[r2SCAN+rVV10] initially bare Ge(100), with buckled dimers (p(2×2)), after adsorbing 4.7 HF per nm², removal of one surface atom as GeF(g), 1.28 nm² cell (remark: not checked against measurements; a rebuilt layer, which a real surface needn't reach; an upper bound): energy of removal at the most favourable site found, using surface ligands where any are needed = 5.08 eV
[rev-vdW-DF2//r2SCAN+rVV10] initially unpassivated ruthenium (0001) surface with sulfur adsorbed to an areal density of 15.9 atoms/nm², removal of one surface atom as Ru(g), 0.76 nm² surface cell (remark: not checked against measurements; a rebuilt layer, which a real surface needn't reach; an upper bound): energy of removal at the most favourable site found, using surface ligands where any are needed = 7.47 eV